First-principles data

At the RPBE on r2SCAN+rVV10 geometries level, a shorted capacitor of polar (Pca21) Hf0.5Zr0.5O2 (001) between Mo(110) electrodes (8 cation planes thick, ordered alloy, bcc Mo strained to fit the film, abrupt single-domain model, polarization counted from cubic fluorite, with Ta in place of all the outermost cations and 1/2 O added for each outermost cation at its top interface) (remark: not checked against measurements; such voltages were far off in lab checks, mostly with the wrong sign) shows a (φ_n^top − φ_n^bottom)/e at zero displacement field of 0.08 V.

At the LDA on r2SCAN+rVV10 geometries level, t-BaTiO₃(001) (space group P4mm) between Co-terminated CoAl(001) electrodes in short circuit (16 cation planes thick, ending in TiO2 below and BaO above, CsCl-type CoAl strained to fit the film, abrupt single-domain model) (remark: not checked against measurements; carriers spilled into the film in r2SCAN+rVV10, so barriers and fields reflect a pinned band edge, not the interface; sensitive to spin; such voltages were far off in lab checks, mostly with the wrong sign) shows a (φ_n^top − φ_n^bottom)/e at zero displacement field of -0.06 V.

At the LDA on r2SCAN+rVV10 geometries level, a shorted capacitor of polar (Pca21) Hf0.5Zr0.5O2 (001) between W(110) electrodes (8 cation planes thick, ordered alloy, bcc W strained to fit the film, abrupt single-domain model, polarization counted from cubic fluorite, with 1/2 O removed for each outermost cation at its top interface) (remark: not checked against measurements; such voltages were far off in lab checks, mostly with the wrong sign) shows a (φ_n^top − φ_n^bottom)/e at zero displacement field of -0.35 V.

At the PBEsol on r2SCAN+rVV10 geometries level, t-BaTiO₃(001) (space group P4mm) between Ir-terminated IrAl(001) electrodes in short circuit (16 cation planes thick, ending in TiO2 below and BaO above, CsCl-type IrAl strained to fit the film, abrupt single-domain model) (remark: not checked against measurements; the electrode is strained by up to 6.2%; a band edge may be pinned at the Fermi level; carriers spilled into the film in r2SCAN+rVV10, so barriers and fields reflect a pinned band edge, not the interface; such voltages were far off in lab checks, mostly with the wrong sign) shows a (φ_n^top − φ_n^bottom)/e at zero displacement field of 0.12 V.

According to TASK on r2SCAN+rVV10 geometries, a short-circuited metal-insulator-metal stack (metal: Al(111), insulator: wurtzite Al₀.₆₇Sc₀.₃₃N(0001)) (8 cation planes thick, ordered alloy with zigzag chains of the rarer cation, fcc Al strained to fit the film, abrupt single-domain model, with 1/3 F added for each outermost cation at its top interface) (remark: not checked against measurements; an electrode reconstructed; such voltages were far off in lab checks, mostly with the wrong sign) has a (φ_n^top − φ_n^bottom)/e at zero displacement field of 0.36 V.

According to r2SCAN+rVV10, (111)-oriented polar orthorhombic Hf₀.₅Zr₀.₅O₂ (space group Pca2_1) between short-circuited (0001)-oriented ruthenium electrodes (6 cation planes thick, ordered alloy, hcp Ru strained to fit the film, abrupt single-domain model, polarization counted from cubic fluorite, with 1/4 O added for each outermost cation at its top interface) (remark: not checked against measurements; such voltages were far off in lab checks, mostly with the wrong sign) has a (φ_n^top − φ_n^bottom)/e at zero displacement field of -0.01 V.

According to r2SCAN+rVV10, a short-circuited metal-insulator-metal stack (metal: Mo(110), insulator: wurtzite Al₀.₆₇Sc₀.₃₃N(0001)) (8 cation planes thick, ordered alloy with zigzag chains of the rarer cation, bcc Mo strained to fit the film, abrupt single-domain model, with 1 N added for each outermost cation at its top interface) (remark: not checked against measurements; an electrode reconstructed; such voltages were far off in lab checks, mostly with the wrong sign) has a (φ_n^top − φ_n^bottom)/e at zero displacement field of 0.87 V.

At the RPBE on r2SCAN+rVV10 geometries level, a shorted capacitor of polar (Pca21) Hf0.5Zr0.5O2 (001) between Ti-ended TiN(111) electrodes (8 cation planes thick, ordered alloy, rock-salt TiN strained to fit the film, abrupt single-domain model, polarization counted from cubic fluorite, with 1/2 O added for each outermost cation at its top interface) (remark: not checked against measurements; such voltages were far off in lab checks, mostly with the wrong sign) shows a (φ_n^top − φ_n^bottom)/e at zero displacement field of -0.13 V.